cubic BiInTl₂F₆ (#225) | PET-OMat-S (machine-learned potential) | frequency of the lowest Γ-point optical mode (negative values denote imaginary frequencies): -95.32 1/cm